Calculated properties

formula & symmetry & system & method & remark & result \\
\hline
monoclinic HfO2 & P21/c & Ba on Hf's site next to W on Hf's site, charge -2, spin 1, about C1 symmetry, nucleus: O with 2 Hf at 2.05 to 2.07 Å and 1 W at 2.08 Å, 2.08 Å from the atom with the most spin & HSE06 hybrid DFT & - & oxygen-17 hyperfine interaction tensor eigenvalue closest to zero -1.56 MHz; ¹⁷O A-tensor eigenvalue of intermediate magnitude 2.64 MHz; ¹⁷O principal hyperfine coupling constant (largest in magnitude) 7.26 MHz; core-polarization contribution to the ¹⁷O isotropic hyperfine coupling constant 1.64 MHz \\
Ga DB backed by three N atoms near the GaN(0001)/HfO$_2$ interface & - & 0.7 Å into the GaN from interface 1, the Ga face, (0001), of GaN against HfO2, total charge 0, reaction: Ga• + HF → Ga-F + H & r²SCAN + harmonic transition-state theory & one path at one site in one model; the released atom ends up bonded, not free; only H's modes are counted, with one too many at the saddle; no tunnelling; not checked against measurements & H/D KIE for the forward step at 125 °C 2.2; H/D KIE for the forward step at 400 °C 1.4 \\
NO on a Ge(100)-(2×1) slab whose dimers each hold one OH and one H, with all OH on the same side of the row & - & coverage 0.78 per nm², reacted: its N on 2 Ge, inserted into a surface bond, and in the surface 1 Ge-Ge bond opened & ωB97M-V//r²SCAN+rVV10 & not checked against measurements; other products may be lower & reactive chemisorption energy, gas-phase reference (negative = exothermic) -0.65 eV \\
amorphous In-Zn oxide (In:Zn = 5:1) & - & Zn atom (bonded to 4 O; 3.54 Å from the defect) at interstitial H (charge +1; as a hydroxyl; nearest metals Zn at 2.5 Å, In at 2.6 Å, In at 2.7 Å, In at 2.9 Å and In at 3.1 Å) & HSE06 on r²SCAN geometries & such values missed their lab check; a learned potential made the glass & ⁶⁷Zn C_Q 19.6 MHz \\
the gas-phase protolysis Co(CH2CHCH2)(CO)3 + HI → CoI(CO)3 + CH3CHCH2 & - & - & transition-state theory with Eckart tunneling on ωB97M-V//ωB97X-D3(BJ) & this method missed its lab check on rates; needs a change of spin, so may be far slower; a path in another spin may be far faster & log₁₀ reaction probability per collision (100 °C, singlet surface, high-pressure limit) -14.0; log₁₀ reaction probability per collision (200 °C, singlet surface, high-pressure limit) -11.9; log₁₀ reaction probability per collision (300 °C, singlet surface, high-pressure limit) -10.5; log₁₀ reaction probability per collision (400 °C, singlet surface, high-pressure limit) -9.5 \\
In3AlAs4 & P-43m & K on In's site, an ordered alloy & DD-RSH-CAM & spin-orbit coupling matters here, and is left out; a charge may not be stable & (0/-) CTL above the VBM 0.61 eV; (0/-) CTL below the CBM 0.55 eV; (-/2-) CTL above the VBM 0.79 eV; (-/2-) CTL below the CBM 0.37 eV \\
a single Cu adatom at an A step (with a square microfacet) of Re(0001) & - & - & transition-state theory on r²SCAN+rVV10 & this method missed its lab check on barriers & intralayer hop rate per path on the terrace, 25 °C 2.2e+09 s⁻¹; intralayer hop rate per path on the terrace, 100 °C 9e+09 s⁻¹; intralayer hop rate per path on the terrace, 250 °C 4.4e+10 s⁻¹; intralayer hop rate per path on the terrace, 400 °C 1.1e+11 s⁻¹ \\
amorphous In-Ga-Zn-O (In:Ga:Zn = 2:3:1) & - & Ga atom (bonded to 5 O; 3.95 Å from the defect) at an O vacancy (charge +2; the missing O was bonded to 1 In, 1 Ga and 1 Zn; nearest metals Zn at 2.3 Å, In at 2.4 Å, Ga at 2.6 Å, In at 3.0 Å and In at 3.2 Å) & r2SCAN meta-GGA & such values missed their lab check; a learned potential made the glass; includes a lasting rearrangement of the glass & ⁷¹Ga quadrupolar coupling constant C_Q -26.1 MHz; asymmetry parameter η of the electric field gradient tensor 0.26 \\
pristine Al(111) slab & - & band of the C-H stretch of CH bonded to two C (4 modes per cell) at the reacting site after the step RuCp2 → Ru(C5H5)* + C5H5*, 1.1 nm² cell & rev-vdW-DF2 & such values missed their lab check in r2SCAN+rVV10; the product may have lower forms & intensity-weighted band center in the harmonic approximation 3117 cm⁻¹ \\
thermal ALD of nickel on a Ni(111) surface from Ni(tmeda)Cl$_2$ (tmeda = N,N,N',N'-tetramethylethylenediamine) followed by NH$_3$ & - & doses: 10 Pa for 2 s then 100 Pa for 10 s, with 5 s purges, tmeda: tetramethylethylenediamine & a mean-field microkinetic model on r²SCAN+rVV10//rev-vdW-DF2 (worse than guessing on published processes) & this model missed its lab check; depends on steps whose barriers are unknown; the model has no sink for the precursor's carbon, so any that stays limits growth; the precursor may be bound too weakly, as this method favours another spin; saturation is unsure, as dense layers rebuild the surface; no growth of Ni, with solid C favoured; that may be false, as this functional puts deposition too far uphill & net number of Ni atoms deposited per unit area per cycle at 100 °C 0.00 atoms/nm² \\
Si & Fd-3m & Se dopant on the Si lattice site at the Shockley partial with 90° between its line and Burgers vector, Burgers vector 1/6⟨112⟩, line along ⟨110⟩, glide plane (111), core structure: glide set, with the double-period reconstruction, one defect per 15.4 Å of line & HSE06 on r²SCAN geometries & not checked against measurements & lowest-formation-energy charge state in the dislocation core, E$_F$ at midgap 0.00 e; equilibrium charge state q in the bulk for E$_F$ = E$_{VBM}$ + E$_g$/2 1 e; charge transition level ε(+2/+1) at the dislocation core, relative to the bulk VBM 0.20 eV; charge transition level ε(+1/0) at the dislocation core, relative to the bulk VBM 0.42 eV; +2/+1 charge-state transition energy in the bulk crystal, away from the dislocation, referenced to the bulk valence band edge 0.56 eV; +1/0 charge-state transition energy in the bulk crystal, away from the dislocation, referenced to the bulk valence band edge 0.92 eV \\
amorphous In-Ga-Zn-O (In:Ga:Zn = 3:2:1) & - & Ga atom (bonded to 4 O; 3.57 Å from the defect) at an O vacancy holding two H (charge +2; as one H on metal and a hydroxyl; the missing O was bonded to 2 In and 2 Ga; nearest metals Ga at 1.7 Å, In at 2.3 Å, In at 2.4 Å, Ga at 2.6 Å and In at 3.5 Å) & HSE06 on r²SCAN geometries & such values missed their lab check; a learned potential made the glass & ⁷¹Ga quadrupolar coupling constant C_Q 18.0 MHz \\
diamond (C) & - & substitutional La atom, neutral, 1 unpaired electron, 1e20 defects/cm³, 300 K, relaxation-time approximation & PBEsol (partly with r²SCAN force constants) + T-matrix and Boltzmann transport & the same calculation in r2SCAN missed its lab check; leaves out scattering by the defect's spin or reorientation; rough, as its electronic state depends on the k-points; the force constants are rough; sensitive to a small gap between the defect's levels & cut-off frequency below which phonon modes account for 50% of the lattice heat conduction 12 THz; phonon mean-free-path threshold below which 50% of heat conduction occurs 120 nm \\
rutile TiO$_2$ & P4$_2$/mnm & substitutional Mo on the Ti site, charge 0, spin 1, about C2h symmetry, nucleus: Ti with 6 O at 1.93 to 1.98 Å, 3.58 Å from the atom with the most spin, mean of 2 alike & r²SCAN on HSE06 geometries & hardly checked against measurements for such a metal; in a test radical the isotropic part was over 25% off the all-electron value & ⁴⁷Ti Fermi contact term a$_{iso}$ -1.56 MHz; axial component of the ⁴⁷Ti hyperfine tensor, (A∥ − a$_{iso}$)/2 -0.34 MHz \\
amorphous In-Ga-Zn oxide (In:Ga:Zn = 4:1:1) & - & O atom (bonded to 3 In and 1 Zn; 2.61 Å from the defect) at an O vacancy with one H 3.6 Å away (charge -1; as H on metal; the missing O was bonded to 2 In, 1 Ga and 1 Zn; the metals nearest to the vacant site are Zn at 1.8 Å, In at 1.8 Å, Zn at 2.5 Å, In at 2.7 Å and In at 3.5 Å) & r2SCAN meta-GGA & such values missed their lab check; a learned potential made the glass; it may ionize in a larger cell; metals trap two of the electrons, and in HSE06 such forms are almost never as stable as charge +1 & nuclear quadrupole coupling constant C_Q of ¹⁷O 2.38 MHz; asymmetry parameter η of the electric field gradient tensor 0.34 \\
zinc-blende GaAs & - & As-on-Ga antisite complexed with substitutional B on the Ga site, charge +1, spin 1/2, about Cs symmetry, nucleus: As with 1 B at 2.13 Å, 2 Ga at 2.51 Å and 1 As at 2.65 Å, with the most spin & HSE06 hybrid DFT & the isotropic part lacks core polarization; in a test radical the isotropic part was over 25% off the all-electron value & ⁷⁵As principal hyperfine coupling constant of smallest magnitude 213 MHz; intermediate-magnitude principal value of the ⁷⁵As hyperfine tensor 220 MHz; principal HFCC A(⁷⁵As), greatest in magnitude 500 MHz \\
hexagonal GaN & - & substitutional Ca on the Ga site complexed with substitutional Si on the Ga site, charge 0, C1 symmetry, local vibrational mode: the highest of 9, mainly a stretch of N-Si & r2SCAN meta-GGA & - & ²⁸Si→³⁰Si isotope shift of the harmonic frequency for the defect's Si atom -6.5 cm⁻¹; change in harmonic vibrational frequency upon ¹⁵N labeling of one ¹⁴N located 1.72 Å from the Si of the defect -21.0 cm⁻¹ \\
amorphous Ga2O3 & - & O atom (bonded to 3 Ga at 1.82 to 2.00 Å), defect-free, quenched sample 5 & r²SCAN with semicore states & such values missed their lab check; a learned potential made the glass & nuclear quadrupole coupling constant C_Q of ¹⁷O 5.99 MHz \\
Ru(0001)/w-Al$_{0.67}$Sc$_{0.33}$N(0001)/Ru(0001) junction in short circuit & - & 8 cation planes thick, ordered alloy with zigzag chains of the rarer cation, hcp Ru strained to fit the film, abrupt single-domain model, with 1/3 N removed for each outermost cation at its top interface, polarized toward the top interface & LDA on r²SCAN+rVV10 geometries & not checked against measurements & normal component of the electric field within the film (negative if directed against the polarisation) -2.8 MV/cm \\
IrSi & Pnma & vacancy-mediated Mo diffusion, on Ir's site, paired with a vacancy of Ir, axes b < a < c & r2SCAN meta-GGA & not checked against measurements & vacancy–solute binding energy, positive for attraction 0.12 eV \\
InCl$_3$ + Ga(CH$_3$)$_3$ → In(CH$_3$)Cl$_2$ + Ga(CH$_3$)$_2$Cl (gas-phase ligand exchange) & - & - & CCSD(T)//ωB97X-D3(BJ) & not checked against measurements & reaction enthalpy ΔH$_r$ (298 K) -47.7 kJ mol⁻¹ \\
I_Se-doped wurtzite CdSe (P63mc, 6.25% of Se sites, 1.1×10²¹ cm⁻³) & - & periodic array of neutral dopants, at the undoped r2SCAN+rVV10 lattice, no spin-orbit coupling & HSE06 on r²SCAN geometries & not checked against measurements & Fermi level position above the CBM 1.552 eV \\
an interstitial O2 molecule in amorphous Ga-Zn oxide (Ga:Zn = 5:1) & - & charge -1, as a superoxide ion, with O bonded to Ga at 2.14 Å, and O bonded to Ga at 1.98 Å & r2SCAN meta-GGA & a learned potential made the glass & O–O bond length 1.314 Å; highest harmonic wavenumber of the defect with the host atoms frozen 1193 cm⁻¹; average partial charge of that oxygen from Bader analysis -0.38 e \\
Mg in place of Al paired with a vacancy of N at the 180° domain wall on (11-20) in wurtzite AlN & - & the armchair inversion boundary, charge +2, defect at (0.333, 0.667, 0) and (-0.333, 0.333, 0) of the non-polar parent's cell, one defect per 107 Å² of wall & HSE06 on r²SCAN+rVV10 geometries & not checked against measurements; uncorrected for its images' field, which can attract the wall & defect–domain-wall binding energy (positive = attractive) 0.296 eV; unsigned energy difference of the defect between the two domains 0.000 eV \\
CH$_3$CH(CH$_3$)OH(ad) → CH$_3$CH(CH$_3$)O(ad) + H(ad) on Cp/Ru(0001) (Cp precoverage 1.9 × 10¹⁴ cm⁻²) & - & 1.59 nm² cell & optB88-vdW//rev-vdW-DF2 & the same calculation in rev-vdW-DF2 missed its lab check on clean surfaces' barriers; any barrier to entering the layer is left out & apparent activation energy relative to the gas-phase reactant -0.21 eV \\
NiAl & Pm-3m & randomly placed F atoms on Ni sites, 6.1 per 100 lattice sites, or 12% of the Ni sites, atoms at rest, averaged over directions & PBEsol + Kubo-Greenwood & many defects may have changed form on relaxing & electrical resistivity in the T → 0 limit 59.4 μΩ cm; concentration-normalised residual resistivity of the defects 9.7 μΩ cm per % of sites \\
bond-breaking step MoF$_6$* → MoF$_5$* + F* on oxygen-precovered molybdenum (110), 10.7 O nm⁻² & - & 1.12 nm² cell & optB88-vdW//rev-vdW-DF2 & the same calculation in rev-vdW-DF2 missed its lab check on clean surfaces' barriers; the layer has a lower arrangement that the search missed; the layer rearranges into a higher form than its reference, and a lower one may exist; any barrier to entering the layer is left out & apparent activation energy relative to the gas-phase reactant -1.28 eV \\
amorphous In-Ga-Zn-O (In:Ga:Zn = 1:4:1) & - & Ga atom (bonded to 5 O; 3.91 Å from the defect) at an O vacancy (charge 0; the missing O was bonded to 3 Ga; nearest metals Ga at 1.5 Å, Ga at 1.6 Å, Ga at 2.6 Å, Ga at 3.5 Å and Zn at 3.5 Å) & LAK on r²SCAN geometries & such values missed their lab check; a learned potential made the glass & ⁷¹Ga quadrupolar coupling constant C_Q 21.6 MHz \\
KTaO$_3$ & Pm-3m & cubic perovskite structure, in shear on (110) along [1-10], other stresses relaxed & r2SCAN meta-GGA & past the first instability in r2SCAN & relative volume change at 1.4% shear strain 0.0 %; relative volume change at 3.5% shear strain 0.2 %; relative volume change at 7% shear strain 0.7 %; relative volume change at 10.5% shear strain 1.5 %; relative volume change at 14% shear strain 2.6 %; relative volume change at 17.5% shear strain 4.0 % \\
polar orthorhombic (Pca21) ZrO2 with Sn on 6.25% of the cation sites & - & (111) film at -2% biaxial strain, one quasi-random Zr30Sn2O64 cell, uniform polarization reversal with oxygen crossing the cation planes, through Pbcm & HSE06 on r²SCAN+rVV10 geometries & - & theoretical E$_g$ (at the transition state) 5.48 eV \\
Sr-deficient perovskite SrZrO$_3$ with 1 Sr-site vacancy and 2 Sr-site Bi per 8 f.u. & - & lowest arrangement found, stress-free, space group Pm, pseudocubic axes a ≤ b ≤ c, single domain at 0 K and fixed strain & DFT (PBEsol) & the same calculation in r2SCAN+rVV10 missed its lab check; the cell is polar, so this may be a frozen ferroelectric's response & mean static dielectric constant ε$_0$ 42.4; static ε$_r$ (E ∥ a) 50.8; static ε$_r$ along b 35.4; c-axis static κ 41.0 \\
SiO$_2$ (amorphous, surface OH: 4.1 nm⁻²) & - & band of the Si-O stretch of OH bonded to Si (mixed with the Si-O stretch of O bonded to Ru and Si; the higher in wavenumber of 2 such; one mode per cell) at the reacting site before the step O-H* + O-Ru(EtCp)* → (O)2Ru* + EtCpH (earlier: Ru(EtCp)(dmpd) binds at O-H and loses dmpd as Hdmpd; dmpd = 2,4-dimethylpentadienyl), 1.5 nm² cell & rev-vdW-DF2 & such values missed their lab check in r2SCAN+rVV10; one small patch, and a learned potential made the glass & harmonic vibrational wavenumber ν̃ 1035 cm⁻¹ \\